Computed values

Compound & Symmetry & System & Theory & Remark & Result \\
\hline
SiO2(101) (α-cristobalite, single SiOH: 4.9 nm⁻²) & - & C atom (in a molecule with no bond to the surface; bonded to H and 2 C; one of 2 alike) of intact adsorbed Ni(acac)2, at a coverage of 0.61/nm² & PBEsol ΔSCF on r2SCAN+rVV10 geometries & not checked against measurements & core-level C 1s binding-energy shift (relative to C bonded to H and 2 C in gaseous Ni(acac)2) 0.48 eV \\
reaction Si3H8* → SiH3SiH2* + SiH3* on Ni-terminated δ-Ni2Si(100) (axes b < a < c) precovered with 2.9 CH2CHCH2 per nm² & - & simulation cell of 1.05 nm² in the surface plane & r2SCAN+rVV10//rev-vdW-DF2 & the same calculation in rev-vdW-DF2 missed its lab check on clean surfaces' barriers; the layer rearranges into a higher form than its reference, and a lower one may exist; an adsorbate has partly split; it may split as it lands & forward activation barrier from the adsorbed reactant 0.71 eV \\
Pd on Mo's site in amorphous MoN & - & mean over sites & PBEsol on r2SCAN geometries & not checked against measurements; a learned potential made the glass; only 1 site gave a value; sites were chosen for an easy hop of the host's atom & binding energy to a neighboring Mo vacancy (positive = attractive) 0.33 eV; difference in vacancy-mediated diffusion activation energy from Mo self-diffusion, taken as barrier difference less vacancy binding energy -1.19 eV \\
CHOH adsorbed on Ru(10-15) precovered with 1.8 (Cp) per nm² & - & 1.69 nm² cell & rev-vdW-DF2 & - & shortest adsorbate-to-substrate C–Ru bond distance 2.05 Å; carbon–hydrogen bond length in the adsorbate 1.11 Å; carbon–oxygen bond length in the adsorbate 1.39 Å; oxygen–hydrogen bond length in the adsorbate 0.99 Å \\
β-Si3N4 & - & Si-Ti pair (Si_N–Ti_Si), charge +2, spin 3/2, on the N site with 3 Si at a mean 1.74 Å, about Cs symmetry, nucleus: Si with 4 N at 1.72 to 1.79 Å, 3.5 Å from the atom with the most spin, mean of 2 alike & PBEsol on HSE06 geometries & the ground state is unsure; the isotropic part lacks core polarization & isotropic hyperfine interaction with the ²⁹Si nucleus -6.74 MHz; b(²⁹Si) (A∥ = a + 2b) -0.49 MHz \\
Hf & P63/mmc & Pd interstitial defect & r2SCAN & - & atomic magnetic moment of palladium 0 Bohr magnetons; Ω_rel 22.0 Å³; d_min(Pd-Hf) 2.42 Å \\
oxidative reaction of the ClO⁻ ion with the Ge–Ge linkage of Ge(GeH3)3–GeH3 (a molecular model of germanium) in aqueous medium & - & etchant conc. 1 M, single-step oxidation, 3 added explicit H₂O & PBE0-D3(BJ)/SMD//B3LYP-D4 & this method missed its lab check; the change with temperature is unreliable; only the oxidant's O transfer was searched, and its Cl transfer may be much faster; ωB97M-V's barriers for Ge and SiGe are far above those from measured etch rates & log10 of the Eyring rate constant per bond (s⁻¹) at 80 °C and 1 M etchant -3.7 \\
atomic fluorine adsorbed on suspended monolayer 2H-WSe2 subjected to 2% equibiaxial tension & - & - & rev-vdW-DF2 & such values missed their lab check & trap level E_t − E_v (+/0) 0.01 eV; trap depth E_c − E_t (+/0) 1.36 eV; ε(+1/0) − E_vac -5.40 eV; trap level E_t − E_v (0/-) 0.49 eV; trap depth E_c − E_t (0/-) 0.88 eV; ε(0/-1) − E_vac -4.91 eV \\
C & Fd-3m & Al on C's site next to Be on C's site, charge 0, spin 1/2, about Cs symmetry, nucleus: C with 3 C at 1.50 to 1.51 Å and 1 Al at 1.97 Å, with the most spin & HSE06 & - & smallest-magnitude principal value of the ¹³C hyperfine tensor 38.1 MHz; principal ¹³C hyperfine coupling constant of intermediate magnitude 38.9 MHz; A(¹³C) principal value (largest in magnitude) 168 MHz; core spin-polarisation contribution to the ¹³C Fermi contact term -49.5 MHz \\
the aqueous oxidation of the Ge-H bond of GeH2(GeH3)-H (a cluster model of germanium) by H2O2 with NH3 & - & 3 further explicit waters, etchant at 1 mol/L, its parts already together, one-step oxidation & r2SCAN-D4/SMD//B3LYP-D4 & this method missed its lab check; B3LYP-D4 and ωB97M-V disagree, so the saddle may be misplaced; ωB97M-V's barriers for Ge and SiGe are far above those from measured etch rates & overall free-energy barrier ΔG‡ (25 °C, largest climb from the reactants or any earlier minimum) 96.2 kJ mol⁻¹; log10 of the Eyring rate constant per bond (s⁻¹) at 25 °C and 1 M preassociated etchant -4.1 \\
monoclinic HfO2 & P21/c & C on O's site next to Mg on Hf's site, charge 0, spin 1, on the O site with 3 Hf at a mean 2.08 Å, about C1 symmetry, nucleus: O with 3 Hf at 2.02 to 2.11 Å, 2.73 Å from the atom with the most spin & r2SCAN on HSE06 geometries & the ground state is unsure; in a test radical the isotropic part was over 25% off the all-electron value & isotropic ¹⁷O hyperfine constant A_iso -9.66 MHz; ¹⁷O anisotropic HFCC A_aniso (A∥ = A_iso + 2A_aniso) -3.35 MHz \\
non-crystalline In-Zn oxide of metal composition In:Zn = 2:1 & - & In atom (bonded to 4 O; 2.49 Å from the defect) at an O vacancy holding one H (charge +1; as H on metal; the missing O was bonded to 3 In and 1 Zn; nearest metals In at 2.1 Å, Zn at 2.4 Å, In at 2.6 Å, In at 2.7 Å and In at 3.0 Å) & HSE06 on r2SCAN geometries & such values missed their lab check, which had only other elements; a learned potential made the glass; includes a lasting rearrangement of the glass & ¹¹⁵In nuclear quadrupole coupling constant (C_Q) -348 MHz \\
OsSi & Pm-3m & free-standing [110] nanowire (d = 1.18 nm), 36 atoms per unit cell, composition Os18Si18 & PBEsol on rescaled r2SCAN geometries & this method missed its lab check on elements' work functions & work function 4.89 eV \\
amorphous In-Zn oxide (In:Zn = 1:1) & - & O atom (of a hydroxyl; neighbours In at 2.20 Å (which has 6 O), In at 2.22 Å (6 O), In at 2.37 Å (6 O); H at 1.020 Å; 1.02 Å from the defect) at interstitial H (charge -1; as a hydroxyl; nearest metals In at 2.5 Å, In at 2.5 Å, In at 2.7 Å, Zn at 2.8 Å and In at 2.9 Å) & r2SCAN & not checked against measurements; a learned potential made the glass; it may ionize in a larger cell; metals trap two of the electrons, and in HSE06 such forms are almost never as stable as charge +1; without the cell's charged background, about 0.2 eV higher per unit of positive charge; with the core hole its sign may differ & initial-state O 1s binding energy relative to the average for oxygen in the defect-free film 0.37 eV; O 1s BE shift (initial state only, same atom, defective minus pristine) 0.55 eV \\
a-Si2N2O with 1.7 NH2/nm², 3.4 OH/nm² and 3.4 NH/nm² & - & C atom (bonded to 3 F and C; one of 2 alike) of intact adsorbed hexafluoroacetylacetone (enol), at a coverage of 0.85/nm² & r2SCAN+rVV10 & one small patch, and a learned potential made the glass; the surface is metastable, as it has a lower form; at best metastable, as a reacted form is lower & distance from C to its nearest bonded F neighbour 1.34 Å; largest bond length d(C–F) 1.35 Å; d(C–C) 1.51 Å; height along the surface normal, measured from the adsorbate-free slab's topmost heavy atom 1.4 Å \\
C dangling bond (backed by three Si) with added NH2 near the interface of Al2O3 on 4H-SiC(0001) & - & at a depth of 1.1 Å in 4H-SiC, measured from interface 2 between its C face (000-1) and Al2O3 & r2SCAN & one site in one model; the passivant also bonds to other atoms; its depth differs with its charge; this method missed its lab check & d(N-H), q = 0 1.017 Å; harmonic N-H stretch wavenumber, charge state 0 3350 1/cm; anharmonically corrected N-H stretching frequency, q = 0 3134 1/cm; harmonic N–deuterium stretch wavenumber, q = 0 2448 1/cm; ν_anh(N-D), charge 0 2333 1/cm \\
hexagonal SiC (4H, P6₃mc) with 1.3×10²¹ O atoms/cm³ occupying 2.78% of the Si positions & - & q = 0 dopants repeated periodically, hexagonal site bonded to 4 C, r2SCAN lattice constants of the undoped host, Cₛ site symmetry, spin-orbit omitted & TASK on r2SCAN geometries & not checked against measurements; another form is close in energy, and other methods may prefer it & calculated centroid of the lowest minority-spin in-gap impurity band above the VBM 1.68 eV; calculated lower edge of the lowest minority-spin in-gap impurity band relative to the VBM 1.20 eV; calculated E_top − E_VBM of the lowest minority-spin in-gap impurity band 2.01 eV; occupation of the lowest in-gap minority-spin impurity band 0.0 %; oxygen share of the lowest minority-spin impurity-derived band in the band gap 11 %; proportion of the lowest in-gap impurity band localised on the neighbours of O (minority spin) 46 % \\
reaction Si3H8* + F* → SiH3SiH2SiH2* + HF* on Si-terminated TaSi2(10-12) precovered with 15.7 F per nm² & - & simulation cell of 1.53 nm² in the surface plane & RPBE//rev-vdW-DF2 & the surface itself rearranges; the layer rearranges into a lower form than its reference; an adsorbed state may be short-lived; it may split as it lands; the layer rearranges into a higher form than its reference, and a lower one may exist; the layer has a lower arrangement that the search missed; the barrier may be far too high, as the path may not begin at the reactant's lowest pose; the search may have missed a lower arrangement of the layer; may include a further rebuilding of the surface & E_act vs. separately adsorbed reactants 3.68 eV \\
clean (110)-oriented GaP surface & - & reaction GaCl3(g) → GaCl2* + Cl* (dissociative adsorption; GaCl2 goes to the P atom and Cl to the Ga atom) at two bonded surface atoms (bare Ga and bare P), periodic cell with a 1.25 nm² cross section & r2SCAN+rVV10 & charges from the smooth valence density & net Bader charge on the gas-derived atoms at the transition state -0.42 e; total atomic charge from Bader analysis of the atoms that came from the gas, products adsorbed -0.48 e \\
layered hexagonal (held flat) AlN with Li on 2.08% of the cation sites and Ti on 4.17% of the cation sites & - & stress-free, one quasi-random Al45Ti2LiN48 cell & HSE06 on r2SCAN+rVV10 geometries & this method missed its lab check & calculated bandgap (counting any defect levels) 3.18 eV \\
hexagonal La2O3 & - & Y-vacancy pair (Y_La–v_O), charge -1, spin 1/2, on the O site with 6 La at a mean 2.73 Å, about C1 symmetry, nucleus: La with 7 O at 2.37 to 2.91 Å, 3.73 Å from the atom with the most spin & PBEsol on HSE06 geometries & this charge is never the stable one; the defect's images may have set the spin's place & Voronoi spin population of the atom 0.073 electrons \\
pre-reaction complex of the gas-phase ligand exchange NiCl2 + Al(C2H5)3 → Ni(C2H5)Cl + Al(C2H5)2Cl & - & triplet electronic state & ωB97X-D3(BJ) & - & Ni–Cl separation for the bond that undergoes scission in the reaction 2.18 Å; Mayer bond order for the nickel–chlorine bond that undergoes cleavage in the reaction 0.59; Al–C separation for the bond that undergoes scission in the reaction 1.95 Å; Mayer bond order for the aluminum–carbon bond that undergoes cleavage in the reaction 1.07; nickel–carbon distance for the bond that the reaction forms 3.38 Å; bond order (Mayer) of the Ni–C bond formed on going from reactants to products 0.00 \\
zinc-blende CdTe & F-43m & vacancy of Te, charge 0, atom: Cd with 3 Te at 2.76 to 2.77 Å, 3.4 Å from the defect & r2SCAN ΔSCF & such values missed their lab check, which had only other elements & Cd 3d core-level binding energy shift from the defect-free crystal 0.46 eV; Cd 3d initial-state CLS vs. defect-free bulk 0.41 eV; screening contribution to the Cd 3d binding-energy shift with respect to the pristine crystal 0.05 eV \\
aqueous oxidation of the Ge-H bond of Ge(GeH3)3-H (a cluster model of germanium) by H2O2 with F⁻ & - & 3 extra waters included explicitly, relative to the preassociated etchant at 1 M, single-step oxidation path & ωB97M-V/SMD//B3LYP-D4 & this method missed its lab check; probably too high, as this functional overestimates saddles with a long O-O bond & Gibbs free energy of activation from the separated reactants, Ge–O and H–O forming, Ge–H and O–O breaking, H transferred, T = 25 °C 156.4 kJ mol⁻¹ \\